DFT (PBEsol) gives intergranular Cl in bcc Mo (Σ19 (116)[1-10] symmetric tilt boundary) (with 1.63 solute atoms per square nanometre) (remark: the same calculation in r2SCAN missed its lab check) a most negative segregation energy among the sites, from the most stable site in bulk Mo (negative = attractive) of -2.92 eV.